DFT results

According to r2SCAN on HSE06 geometries, the nitrogen-silicon pair (Nᵢ–Si_Hf) in monoclinic hafnium dioxide (P2₁/c, monoclinic) (0 charge state, S = 1/2, symmetry close to C1) (remark: this charge is never the stable one) has a spin population summed over all Hf atoms of 0.03 electrons, a spin population summed over all N atoms of 0.71 electrons, a spin population summed over all O atoms of 0.27 electrons and a spin population summed over all Si atoms of -0.01 electrons. According to HSE06, a vacancy of O next to a vacancy of Zr in HfZrO4 (Pc) (polar orthorhombic phase, Hf and Zr in alternate (001) planes, charge -1, spin 1/2, on the O site with 1 Hf and 2 Zr at a mean 2.11 Å, about C1 symmetry) (remark: this charge is never the stable one) has a spin population summed over all Hf atoms of -0.02 electrons, a spin population summed over all O atoms of 1.03 electrons and a spin population summed over all Zr atoms of -0.01 electrons.